Calculated properties

With MS-B86bl, we obtain for Ti2SnN [R3m] a calculated E_gap of 0.00 eV.